Computed values

DFT-PBEsol predicts that the band of the skeletal bend at C bonded to three C and Ru (2 modes per cell) at the reacting site after the step Ru(dmbd)(CO)3 → Ru(dmbd)(CO)2* + CO (dmbd = 2,3-dimethylbutadiene) on β-Si3N4(0001) covered with NH2 (6.0 nm⁻²) and NH (6.0 nm⁻²) (supercell cross-section 1.5 nm²) (remark: such values missed their lab check in r2SCAN+rVV10; the product may have lower forms) has an intensity-weighted band centre (harmonic) of 431 cm-1. r²SCAN+rVV10 gives the band of the O-H stretch of hydrogen-bonded OH bonded to Si (one mode per cell) at the reacting site after the step O-H* + Ir(EtCp)(cod) → O-Ir(cod)* + EtCpH (cod = 1,5-cyclooctadiene) on SiO2(101) (α-cristobalite, 4.9 single silanols/nm²) (supercell cross-section 1.6 nm²) (remark: such values missed their lab check in r2SCAN+rVV10; the product may have lower forms) an ω_harm of 3522 cm-1 and a ν̃_harm with H replaced by ²H of 2567 cm-1. DFT-PBEsol predicts that the band of the Hf-Cl stretch of Cl bonded to two Hf (one mode per cell) at the reacting site after the step O-H* + HfCl4 → O-HfCl3* + HCl on hydroxylated (001) face of monoclinic-phase HfO2 with bridge-bonded OH at an areal density of 7.6 nm⁻² (supercell cross-section 1.1 nm²) (remark: such values missed their lab check in r2SCAN+rVV10; the product may have lower forms; less sure, as it couples to atoms that were held) has an ω_harm of 311 cm-1. DFT (r2SCAN) predicts that Be replacing C in 4H-silicon carbide (4H polytype, charge -1, C1 but nearly C3v symmetry, local vibrational mode: the only one, in a phonon gap) (remark: its lab check passed, but had no case like this) has a harmonic vibrational wavenumber of 673 cm-1. r²SCAN+rVV10 predicts that the band of the C-H stretch of CH3 bonded to C (the higher in wavenumber of 2 such; one mode per cell) at the reacting site after the step ZnEt2 → ZnEt* + Et* on Ru(0001) with 0.25 ML of O in hcp hollows, (2×2) (supercell cross-section 1.0 nm²) (remark: such values missed their lab check in r2SCAN+rVV10; the product may have lower forms) has an ω_harm of 3010 cm-1, a Morse-corrected vibrational frequency of 2878 cm-1 and a ν̃_harm with H replaced by ²H of 2194 cm-1. r²SCAN+rVV10 predicts that the band of the up-and-down vibration of H bonded to three Ir (one mode per cell) at the reacting site after the step Me* → CH2* + H* (earlier: Me is adsorbed alone) on pristine Ir(111) slab (supercell cross-section 1.0 nm²) (remark: such values missed their lab check in r2SCAN+rVV10; other bonds also changed, which the equation doesn't show; the product may have lower forms) has an ω_harm of 1214 cm-1 and a ν̃_harm with H replaced by ²H of 860 cm-1. RPBE at r²SCAN's lattice predicts that a complex of Li replacing Ga and Fe replacing Ga in alpha-gallium nitride (charge -2, Cs symmetry, local vibrational mode: the highest of 9, mostly of atoms other than the defect's Li) (remark: may lie within the host's longitudinal optical band) has a harmonic vibrational wavenumber of 737 cm-1. r²SCAN+rVV10 predicts that a gain peak (mostly the antisymmetric C-H stretch of CH3 bonded to Si) in the infrared difference spectrum (after less before, reacting groups only, field normal to the surface, 20 cm-1 line width) of the step SiMe3Cl → SiMe3* + Cl* on bare α-Al2O3(0001) (1.4 nm² cell) (remark: such values missed their lab check in r2SCAN+rVV10; other bonds also changed, which the equation doesn't show; the product may have lower forms) has an ω_harm of 3074 cm-1.